Calculations on ordered Cs0.5Rb2.5CO3F (Pm) with HSE yield an energy of formation of -1.99 eV/atom.
With r2SCAN+SOC, we obtain for Rb2InBiBr6 (rubidium indium bismuth bromide) (R3) (remark: doubtful: it includes the strain energy of another functional's geometry) an energy of formation of -1.38 eV/atom.
With MGGAC, we obtain for Mg2C3 (C2/m) a computed smallest direct gap of 2.914 eV.
Calculations on RuFeO3 (Amm2) with GGA-PBEsol (remark: not the ground state; without LO-TO splitting) yield a top optical phonon of 689 cm-1.
Calculations on ordered Cd0.5Mg0.5Se0.5Te0.5 (I212121) with PBEsol+D3(BJ) yield a mean electron mass of 0.13 m_e.
With r²SCAN, we obtain for ordered AlAs0.25Sb0.75 (P3m1) a lowest optical phonon at the zone centre (negative if imaginary) of 44.93 cm⁻¹.
With SevenNet-l3i5 (machine-learned potential), we obtain for Tl2CdPbBr6 (thallium cadmium lead bromide) (R3) a bulk modulus of 20 GPa.
With rVV10, we obtain for CaMgVI6 (calcium magnesium vanadium iodide) (P312) a shear modulus (Hill average) of 9.10 GPa, a Young's modulus (Hill average) of 23.54 GPa, a highest zone-centre vibration of the computed cell of 217.3 cm⁻¹, a largest spin moment on one atom of 2.728 μB, an energy of mixing from Mg2VI6 and Ca2VI6 in the P-31m structure of 3.932 meV/atom and a Poisson's ratio (Hill average) of 0.294.
With r²SCAN, we obtain for Mg2STe (P3m1) (+2.25% biaxial strain in the (0001) plane, other dimensions held) (remark: without LO-TO splitting) a top optical phonon of 333 cm-1.
Calculations on B7NP6 (I-4m2) with AM05 yield a computed band gap of 0.46 eV.
With GGA-PBEsol, we obtain for YScO4 (yttrium scandium oxide) (Cm) a lowest optical phonon at the zone centre (negative if imaginary) of 163.8 cm⁻¹.
Calculations on CdPbTeO6 (P312) with GGA-PBEsol yield an elastic constant C33 of 114.5 GPa, an elastic constant C44 of 27.79 GPa, a Poisson's ratio (Hill average) of 0.342, a longitudinal speed of sound in a polycrystal of 4.634 km/s, a transverse speed of sound in a polycrystal of 2.270 km/s and an elastic Debye temperature of 319.1 K.